Computed values

orthorhombic ZrSeTe (space group I212121, No. 24), -0.5% [010] uniaxial strain | PBEsol | 50th-percentile optical transition energy 3.202 eV | strain energy 0.052 meV per atom | uniaxial stress (tension positive) -0.088 GPa
triclinic strontium telluride Sr2Te3 (space group P-1, No. 2), same cell size and shape as Sr2Se3 | r2SCAN | directionally averaged hole effective mass (harmonic mean) 0.558 m_0
Sr2NiO3Br (space group P4/nmm) | PBEsol | V/N 16.2 A^3/atom
rhombohedral potassium uranium fluoride KUF6 (space group R-3, No. 148) | LDA+U (remark: doubtful) | elastic stiffness coefficient c44 5.90 GPa | ν_VRH 0.293 | longitudinal wave velocity of the polycrystalline aggregate 2.749 km s⁻¹ | polycrystalline transverse sound velocity 1.486 km s⁻¹ | Debye characteristic temperature from elastic data 203.2 K